Calculated properties

| Compound | Space group | Case | Method | Remark | Result |
|---|---|---|---|---|---|
| InGaZnO4 (amorphous, low density, 5.24 g/cm³) | - | O atom (bonded to 1 In, 1 Ga and 1 Zn; 2.77 Å from the defect) at an O vacancy holding one H (charge +1; as H on metal; the missing O was bonded to 2 Ga and 2 Zn; nearest metals Ga at 1.8 Å, Ga at 1.9 Å, Zn at 2.6 Å, Zn at 3.3 Å and Zn at 3.6 Å) | LAK on r2SCAN geometries | such values missed their lab check; a learned potential made the glass | nuclear quadrupole coupling constant C_Q of ¹⁷O 4.31 MHz |
| quartz (silicon dioxide) | P3221 | Tc_Si center, ground-state configuration in each charge state | HSE06 | the supercell may bias an open shell's anisotropy; not checked against measurements | formation energy shift per percent of tensile biaxial (001) strain, q = +1, at EF = EV -6 meV/%; rate of change of the formation energy with uniaxial-stress tensile strain along [100], q = +1, Fermi energy at the valence band edge, lowest value over orientations -10 meV/%; maximum strain derivative of the defect formation energy over orientations, uniaxial tension along [100], charge state +1, Fermi level at the VBM 11 meV/% |